Formula; Case; Functional; Remark; Quadrupole coupling C_Q of ¹⁷O [MHz]
reduced-density amorphous InGaZnO4 (ρ = 5.24 g cm⁻³); "O atom (bonded to 1 In and 2 Ga; 3.14 Å from the defect) at interstitial H (charge +1; as a hydroxyl; nearest metals In at 2.6 Å, In at 2.7 Å, Ga at 3.0 Å, Ga at 3.1 Å and Zn at 3.1 Å)"; HSE06 on r²SCAN geometries; "such values missed their lab check; a learned potential made the glass"; 5.17